Calculated properties

crystal & symmetry & system & method & remark & result \\
\hline
cod adsorbed on Al-terminated θ-CuAl2(001) & - & cod: 1,5-cyclooctadiene & rev-vdW-DF2 & - & change in zero-point energy upon adsorption -0.02 eV; net Bader charge of the adsorbate -1.34 e; work-function difference between the surface with and without the adsorbate, one adsorbate per 1.46 nm² 0.00 eV; highest-frequency harmonic mode of the adsorbate 3052 cm-1 \\
reaction Pt(PF₃)₃(g) + e⁻ → Pt(PF₃)₂⁺(g) + PF₃(g) + 2e⁻ & - & - & PBE0-D3(BJ)//ωB97X-D3(BJ) & not checked against measurements & 0 K thermochemical threshold energy 9.98 eV \\
a-SiO₂ slab with 4.1 surface OH per nm² & - & reaction O-H* + HfCl4 → O-HfCl3* + HCl at a full inhibitor layer of butylphosphonic acid (bound by BuPO3H2 + OH* → PC4H10O3* + H2O; 3.4 per nm²), less one molecule per cell,, surface cell area 1.45 nm² & r2SCAN+rVV10 & one patch of a glass that a learned potential made; the slab has a lower form & length of the reacting H–Cl bond in the transition-state structure 1.32 Å; length of the reacting Hf–O bond in the transition-state structure 2.11 Å; length of the reacting O–H bond in the transition-state structure 1.76 Å; length of the reacting Hf–Cl bond in the transition-state structure 2.84 Å \\
cleavage of the Ge–Si bond by HF in water for the GeH₃-SiH₃ cluster model of SiGe & - & direct mechanism with no adduct intermediate, 3 additional explicit waters, etchant concentration 1 mol/L & ωB97M-V/C-PCM//B3LYP-D4 & this method missed its lab check; ωB97M-V's barriers for Ge and SiGe are far above those from measured etch rates & ΔG‡ at 25 °C (maximum rise in G from the reactants or any prior minimum) 185.1 kJ/mol; log10 of the Eyring rate constant per bond (s⁻¹) at 25 °C and 1 M etchant -19.6 \\
short-circuited Mo(110)/Hf₀.₅Zr₀.₅O₂(001)/Mo(110) capacitor with a polar Pca2_1 film & - & 8 cation planes thick, ordered alloy, bcc Mo strained to fit the film, abrupt single-domain model, polarization counted from cubic fluorite, with 1/2 O removed and 1/2 F added for each outermost cation at its top interface & LDA on r2SCAN+rVV10 geometries & not checked against measurements & ΔΦBn (mean of top and bottom interfaces, up minus down polarization) 0.08 eV; energy difference between polarization states (up minus down) -0.15 J/m2 \\
intermediate in the aqueous oxidation of the Si-Si bond of Si(OH)3-SiH3 (a cluster model of silicon) by HO2⁻ & - & 2 further explicit waters, etchant at 1 mol/L, multistep oxidation; at this point: adduct & B3LYP-D4/C-PCM & - & interatomic distance r(Si-Si) for the bond to the departing group 2.376 Å \\
methyl-terminated OSG (SiCOH) with Me/Si ≈ 0.67 (Si₂₇C₁₈O₄₅H₅₄ cell) & - & one NO molecule, at rest in the deepest energy well of a single cell, centered 3.09 Å from the closest atom of the undisturbed matrix, with a closest contact of 2.63 Å between O and H & r2SCAN+rVV10 & the glass is a bond-switching model; the search can miss sites where the gas takes an electron or reacts & guest harm. vib. freq. (highest, glass fixed) 1990 cm-1; ω_harm of the guest (2nd highest mode, fixed host) 130 cm-1; 3rd highest harmonic vibrational wavenumber of the guest in the rigid glass 100 cm-1; 4th highest harmonic frequency of the guest (host atoms fixed) 80 cm-1; 5th highest harmonic frequency of the guest (host atoms fixed) 70 cm-1; 6th highest harmonic frequency of the guest (host atoms fixed) 60 cm-1 \\
gaseous Zr(NEtMe)3⁺ & - & singlet, rearranged, cation of: tris(ethylmethylamido)zirconium & ωB97X-D3(BJ) & - & charge on the Zr atom from Hirshfeld population analysis (HPA) 0.68 e \\
a-Si₂N₂O & - & reaction Si-O + HBr → Si-Br + H-O of one molecule with one Si-O bond, representative scissile bond of 1.63 Å, attacked Si center bearing 2 O and 2 N, departing O 2-fold coordinated by Si with a bond angle of 135° & r2SCAN on r2SCAN+rVV10 geometries & the same calculation in r2SCAN+rVV10 missed its lab check on reaction energies; a learned potential made the glass & reaction energy relative to the gas-phase molecule and the pristine glass (negative = exothermic) 2.54 eV \\
alpha-calcium fluoride & - & vacancy on the Ca sublattice (VCa), energetically preferred configuration in each charge state & HSE06 & an unsure charge correction; not checked against measurements & d(ET − EV)/dp, -1/-2 level 44 meV/GPa; pressure derivative of the (-1/-2) level depth below the conduction-band minimum 32 meV/GPa \\
wurtzite ZnO co-doped with Li (25% of cation sites) and In (25% of cation sites) & - & fully relaxed, single Zn₂₄Li₁₂In₁₂O₄₈ SQS, single domain & LDA & the same calculation in r2SCAN+rVV10 missed its lab check; the gap is narrow, which makes responses unsure & piezoelectric tensor component d33 44.3 pm/V; piezoelectric tensor component d31 -18.3 pm/V; piezoelectric tensor component d15 -15.4 pm/V; d33,f (clamped film, along c) 16.52 pm/V \\
gaseous TiCl3(acac) & - & name: (acetylacetonato)trichlorotitanium & binary-encounter-Bethe (BEB) theory on Hartree-Fock orbitals with an ωB97M-V threshold & not checked against measurements; Hartree-Fock's electronic state may differ from DFT's & total ionization cross section at an incident electron energy of 10 eV 0.0454 Å²; total ionization cross section at an incident electron energy of 12 eV 0.426 Å²; total ionization cross section at an incident electron energy of 15 eV 2.56 Å²; total ionization cross section at an incident electron energy of 20 eV 7.77 Å²; total ionization cross section at an incident electron energy of 30 eV 15.8 Å²; total ionization cross section at an incident electron energy of 50 eV 22.9 Å² \\
free-standing monolayer 1H-MoS2 with one S vacancy in the upper face & - & in a periodic sheet of 80 atoms & r2SCAN+rVV10 & - & total spin magnetic moment 0.00 μB; radius of the widest straight channel through the sheet (to the nuclei) 1.77 Å; largest displacement of an atom as the defect relaxes 0.10 Å \\
gaseous AsH2(OMe) & - & name: methoxyarsine & ωB97M-V//ωB97X-D3(BJ) & not checked against measurements; the ion is at best metastable & adiabatic electron affinity (EA_a) -0.40 eV; vertical detachment energy of the anion 0.68 eV \\
amorphous SiO2 between Ru(0001) electrodes with 1.1 more O per nm² & - & mean line of the regular O atoms 3 to 5.5 Å from the metal in the amorphous SiO2 in a stack & PBEsol ΔSCF on r2SCAN geometries & one small model of the interface; the oxide's binding energies are probably too high & Fermi-level-referenced O 1s binding energy (calibrated with one measured line) 532.23 eV \\
NH₂-covered Al-terminated Al₃Ti(110) & - & supercell area of 1.4 nm² & RPBE//rev-vdW-DF2 & not checked against measurements & E_f per adsorbate at 0.7 nm⁻² (average, referenced to NH₃(g) and H₂(g)) -0.69 eV; E_f per adsorbate at 2.9 nm⁻² (average, referenced to NH₃(g) and H₂(g)) -0.64 eV; E_f per adsorbate at 4.3 nm⁻² (average, referenced to NH₃(g) and H₂(g)) -0.54 eV; E_f per adsorbate at 5.7 nm⁻² (average, referenced to NH₃(g) and H₂(g)) -0.43 eV \\
crystalline MnCl₂ & R-3m & etch reaction MnCl2(s) + 2 CO(g) → MnCl2(CO)2(g) & HSE06-D3(BJ)//r2SCAN+rVV10 & only r2SCAN+rVV10 has a lab check's verdict; another spin state is close in energy & overall reaction energy per atom removed 1.74 eV \\
bare tungsten(110) & - & reaction [C5H14NSi]* + SiH(NMe2)3 → NMe2* + [C5H14NSi]SiH(NMe2)2* (SiH(NMe2)3 = tris(dimethylamino)silane) at a full inhibitor layer of (dimethylamino)trimethylsilane (bound by SiMe3(NMe2) → SiC5H14N* + ½ H2; 2.0 per nm²), surface cell area 1.48 nm² & r2SCAN+rVV10 & not checked against measurements; from a constrained structure, not a true saddle & ETS relative to the separated reactants 3.50 eV; energy barrier with respect to the adsorbed state 4.12 eV \\
V_O near the interfaces of a HfO₂/SiO₂ bilayer on Si(001) & - & site bound to 2 Si in amorphous SiO₂, 2.2 Å from interface 1, where SiO₂ meets the upper (001) face of silicon & TASK & one site in one model; shallow levels aren't counted & q for all EF within the Si band gap 0.00 e \\
the gas-phase ion-pair formation e⁻ + AlCl3(py) → AlCl2(py)⁺ + Cl⁻ + e⁻ & - & py: pyridine & B2GP-PLYP-D3(BJ)//ωB97X-D3(BJ) & not checked against measurements & 0 K thermochemical threshold energy 7.26 eV \\
amorphous In-Ga-Zn oxide (In:Ga:Zn = 1:2:1) & - & In atom (neighbours O at 2.05, 2.13, 2.15, 2.17, 2.23 and 2.63 Å; nearest metal Ga at 3.12 Å; 3.2 Å from the defect) at interstitial H (charge 0; as H on metal; nearest metals Zn at 1.8 Å, Ga at 2.2 Å, In at 3.2 Å, In at 3.3 Å and Ga at 3.3 Å) & LAK on r2SCAN geometries & a learned potential made the glass; the structure isn't a minimum in HSE06; the isotropic part lacks core polarization; this form is never the stable one in HSE06 & ¹¹⁵In isotropic hyperfine coupling constant -22.5 MHz; ¹¹⁵In hyperfine interaction along the principal axis of weakest coupling -21.9 MHz; second-strongest principal hyperfine coupling to the indium-115 nucleus -22.1 MHz; principal value of A(¹¹⁵In) with the largest magnitude -23.4 MHz \\
wurtzite GaN co-doped with Zn (8.33% of cation sites) and Ti (8.33% of cation sites) & - & (0001) layer biaxially strained by -2%, one quasi-random Ga₄₀Zn₄Ti₄N₄₈ structure, one polar domain & PBEsol & not checked against measurements & stress-form piezoelectric constant (e33) 0.57 C/m2; stress-form piezoelectric constant (e31) -0.62 C/m2; stress-form piezoelectric constant (e15) -0.34 C/m2; e31,f piezoelectric coefficient of a substrate-clamped film -0.78 C/m2 \\
Si–N bond cleavage by aqueous OH⁻ in the silicon nitride cluster model Si(NH₂)(OH)₂-NH₂ & - & microsolvated by 3 extra waters, 1 mol/L etchant, associative route & r2SCAN-D4/SMD//B3LYP-D4 & this method missed its lab check; the change with temperature is unreliable; ωB97M-V's Si-N barriers are far below those from measured etch rates & log10 of the Eyring rate constant per bond (s⁻¹) at 80 °C and 1 M etchant 4.7 \\
monolayer of WS2 & - & recoil ejection of S from the surface, kick 25° from the outward normal at a random open azimuth to the S atom, which has 3 S-W bonds to the surface and is outermost, 1.39 nm² cell at 0 K, one trajectory after a recoil of 6.614 eV & r2SCAN molecular dynamics & - & PE gain (t = 234.42 fs) 6.08 eV \\